Calculations on Na₂TiFCl₄ (P4/mmm) with SevenNet-l3i5 (machine-learned potential) yield a lowest optical phonon at the zone centre (negative if imaginary) of -61.05 cm⁻¹.

With r2SCAN, we obtain for Sr₂Ca₂Mg₂P₂BiSb (Cm) a formation energy of -1.13 eV per atom.